DFT results

Crystal; Case; Functional; Remark; Ground-state charge q at the p-type limit (E_F = VBM) of β-Ga2O3 [e]; Stable defect charge with Fermi energy at the conduction band bottom of β-Ga2O3 [e]
interfacial O-vacancy–NH complex at the amorphous SiO2/β-Ga2O3(-201) interface; 1.0 Å from interface 1 on the β-Ga2O3 side; DFT (r2SCAN); "one site in one model; shallow levels aren't counted; the passivant doesn't stay bonded at the defect; a charge that is stable in HSE06 wasn't tried in r2SCAN"; 1; 0.00
V_O + 2F defect close to the β-Ga2O3(-201)/amorphous Al2O3 interface; in the amorphous Al2O3, 0.7 Å away from interface 2; HISS; "one site in one model; shallow levels aren't counted; includes a wider rearrangement of the stack"; 1; 0.00